Cd2Mg2SSe3 (P3m1); DFT (LDA); direction-averaged hole mass mh (harmonic mean): 0.354 m₀
Fe5As (Cmmm); DFT-HSE06 (remark: doubtful: it relaxed to a cell whose proportions differ from the given one's by over 8%); enthalpy of formation: -0.1 eV/atom
K2InI5 (C2); DFT-PBEsol; Hill shear modulus: 2.38 GPa; modulus of elasticity (Hill average): 6.42 GPa; ν (Hill average): 0.348; vL (polycrystal): 1.688 km/s; speed of sound (shear waves, polycrystal): 0.814 km/s
SrBe2PAs (I4mm); SevenNet-0 (machine-learned potential); volume per atom: 18 Å³/atom
Fe2Al3Ga (C2), -0.5% equibiaxial strain in (001); CHGNet 0.3.0 (machine-learned potential); volume per atom: 13 Å³/atom
Pt (Fm-3m), +1% biaxial (110) strain at constant perpendicular cell length; DFT-HSE06; average DOS within approximately ±0.2 eV of the Fermi level: 1.451 states/eV per atom; Fermi-surface average of vF: 4.910 10⁵ m/s; E(ε) − E(0): 5.065 meV/atom; mean in-plane normal stress in the tension-positive convention: 5.225 GPa
SrMg5P4 (P-3m1); PET-OMAD-S (machine-learned potential); enthalpy of formation: -0.8 eV/atom
Al5P3Sb2 (I-4m2); vdW-DF-C09; volume per atom: 24 Å³/atom
Mo2S2SeTe (Cm), +2% equibiaxial strain in (100); r²SCAN+D3(BJ); calculated electronic band gap: 0.5 eV
KVCl6 (F-43m); MACE-MPA-0 (machine-learned potential) (remark: without LO-TO splitting); highest Γ-point phonon frequency: 333 cm^-1
Ti4TaV3Mn2 (Amm2), +2% axial strain in the [100] direction; DFT-PBEsol (remark: without LO-TO splitting); highest Γ-point phonon frequency: 311 cm^-1
ZrSe2Cl2 (P-1); r²SCAN+D3(BJ); enthalpy of formation: -1.6 eV/atom